[MS2] Mn2Ge [P63/mmc], +2.25% biaxial strain in the (0001) plane: mean density of states in a window of roughly ±0.2 eV centred on E_F = 0.536 states/eV per atom, spin polarization ratio near the Fermi energy = -24.70 %, largest atomic spin magnetic moment = 2.863 μB
[PBEsol] Cu2Al [I4/mmm], on the lattice of Ni2Al: mean density of states in a window of roughly ±0.2 eV centred on E_F = 0.232 states/eV per atom, average v_F = 11.07 10⁵ m/s, elastic stiffness c11 = 256.4 GPa, elastic stiffness c12 = 193.5 GPa, elastic stiffness c13 = 209.4 GPa, elastic stiffness c33 = 191.8 GPa
[LDA] Hf2TiSe6 [C2/m]: mean density of states in a window of roughly ±0.2 eV centred on E_F = 0.118 states/eV per atom
[r2SCAN+SOC] Nb2GaC MAX phase, uniaxial strain ∥ [0001]: -1%: mean density of states in a window of roughly ±0.2 eV centred on E_F = 0.427 states/eV per atom, strain energy = 0.914 meV atom⁻¹, uniaxial tensile stress (negative in compression) = -1.970 GPa
[r2SCAN] AuVTe2 [R-3m], at 15 GPa: mean density of states in a window of roughly ±0.2 eV centred on E_F = 0.396 states/eV per atom
[LDA] TiAg2Al [P4/mmm], using the TiCu2Al cell parameters: mean density of states in a window of roughly ±0.2 eV centred on E_F = 0.772 states/eV per atom, average v_F = 4.255 10⁵ m/s
[BLYP] TiTaNiCu2 [P4/nmm] (remark: doubtful): mean density of states in a window of roughly ±0.2 eV centred on E_F = 0.667 states/eV per atom
[HSE06] TiNb5B3 [R3]: mean density of states in a window of roughly ±0.2 eV centred on E_F = 0.474 states/eV per atom
[r2SCAN-L] Al4N2AsSb [Pmm2], (100) plane strained biaxially by +2%, remaining dimensions unchanged: mean density of states in a window of roughly ±0.2 eV centred on E_F = 0.205 states/eV per atom
[HSE06] Zn7Sn [Fm-3m]: mean density of states in a window of roughly ±0.2 eV centred on E_F = 0.212 states/eV per atom
[HSE06] Hf6WSi [Pm-3]: mean density of states in a window of roughly ±0.2 eV centred on E_F = 1.007 states/eV per atom, shear modulus (VRH average) = 17.35 GPa, Young's modulus (Voigt–Reuss–Hill average) = 49.60 GPa, elastic stiffness c11 = 171.8 GPa, elastic stiffness c12 = 90.22 GPa, elastic stiffness c44 = 8.95 GPa
[PBEsol] BaCo2Si [P63/mmc]: mean density of states in a window of roughly ±0.2 eV centred on E_F = 1.296 states/eV per atom, spin polarization ratio near the Fermi energy = -48.50 %, shear modulus (VRH average) = 31.65 GPa, Young's modulus (Voigt–Reuss–Hill average) = 80.66 GPa, elastic stiffness c11 = 165.6 GPa, elastic stiffness c12 = 60.93 GPa
[TPSS] In2B2PSb3 [P-4m2]: mean density of states in a window of roughly ±0.2 eV centred on E_F = 0.083 states/eV per atom
[PBEsol+U] TmCd3 [Pm-3m]: mean density of states in a window of roughly ±0.2 eV centred on E_F = 2.329 states/eV per atom, average v_F = 1.992 10⁵ m/s, spin polarization ratio near the Fermi energy = -76.25 %, largest atomic spin magnetic moment = 1.191 μB
[r2SCAN+SOC] ZrGa [Cmcm], using the ZrSi cell parameters: mean density of states in a window of roughly ±0.2 eV centred on E_F = 0.537 states/eV per atom, average v_F = 4.534 10⁵ m/s
[LDA] NbTe [P63/mmc]: mean density of states in a window of roughly ±0.2 eV centred on E_F = 0.703 states/eV per atom, average v_F = 4.651 10⁵ m/s
[r2SCAN] Ti2CrIr2CuGa2 [P-4m2]: mean density of states in a window of roughly ±0.2 eV centred on E_F = 0.421 states/eV per atom, spin polarization ratio near the Fermi energy = -26.22 %, largest atomic spin magnetic moment = 2.033 μB
[PBEsol] VNb2Si2C5 [P3m1]: mean density of states in a window of roughly ±0.2 eV centred on E_F = 0.527 states/eV per atom
[SCAN] NiCrSb2 [P6_3/mmc], using the NiWSb2 cell parameters: mean density of states in a window of roughly ±0.2 eV centred on E_F = 0.534 states/eV per atom, spin polarization ratio near the Fermi energy = -19.32 %, largest atomic spin magnetic moment = 3.482 μB
[rMS-RPBEl] Pt3Ag5 [P4/mmm] (remark: doubtful): mean density of states in a window of roughly ±0.2 eV centred on E_F = 0.734 states/eV per atom
[r2SCAN+SOC] HfZr3Sb2P2 [P3m1], (10-10) plane strained biaxially by -1.5%, remaining dimensions unchanged: mean density of states in a window of roughly ±0.2 eV centred on E_F = 0.225 states/eV per atom
[SCAN] MgIrSn2 [Cmcm]: mean density of states in a window of roughly ±0.2 eV centred on E_F = 0.257 states/eV per atom
[SCAN] Ti2VPtN [P4/mmm], -1.5% biaxial strain in the (110) plane, other dimensions held: mean density of states in a window of roughly ±0.2 eV centred on E_F = 0.518 states/eV per atom
[PBEsol] LaPdIn2Si [I4mm], +1.8% shear strain between [001] and [100]: mean density of states in a window of roughly ±0.2 eV centred on E_F = 0.295 states/eV per atom, strain energy = 0.996 meV atom⁻¹, tangential stress = 0.814 GPa
[r2SCAN+rVV10] Sr4AuAg3 [Pmm2], on the lattice of Sr4AuZn3: mean density of states in a window of roughly ±0.2 eV centred on E_F = 0.581 states/eV per atom
[LDA] Y3C2 [R-3m]: mean density of states in a window of roughly ±0.2 eV centred on E_F = 0.382 states/eV per atom
[PBEsol] ordered MnS0.5Te0.5 [I-42d] (remark: not the ground state): mean density of states in a window of roughly ±0.2 eV centred on E_F = 0.642 states/eV per atom, spin polarization ratio near the Fermi energy = -39.07 %, shear modulus (VRH average) = 12.17 GPa, Young's modulus (Voigt–Reuss–Hill average) = 32.35 GPa, elastic stiffness c11 = 40.30 GPa, elastic stiffness c12 = 25.73 GPa
[r2SCAN] HfV2N [Cmmm]: mean density of states in a window of roughly ±0.2 eV centred on E_F = 0.936 states/eV per atom, average v_F = 2.105 10⁵ m/s
[GAM] AgCd6Sn [P4/mmm] (remark: doubtful): mean density of states in a window of roughly ±0.2 eV centred on E_F = 0.345 states/eV per atom
[PBEsol] Pt2AuAl [P4/mmm]: mean density of states in a window of roughly ±0.2 eV centred on E_F = 0.258 states/eV per atom, shear modulus (VRH average) = 58.21 GPa, Young's modulus (Voigt–Reuss–Hill average) = 160.0 GPa, elastic stiffness c11 = 313.0 GPa, elastic stiffness c12 = 138.9 GPa, elastic stiffness c13 = 187.4 GPa
[TM] TaIrCo6 [P4/mmm]: mean density of states in a window of roughly ±0.2 eV centred on E_F = 1.182 states/eV per atom, spin polarization ratio near the Fermi energy = -10.52 %, largest atomic spin magnetic moment = 1.213 μB
[r2SCAN] Ru2IrO6 [P-3m1], biaxial ε_∥ = +1.6%, (0001) plane: mean density of states in a window of roughly ±0.2 eV centred on E_F = 0.320 states/eV per atom, average in-plane normal stress (+ tensile, − compressive) = 8.177 GPa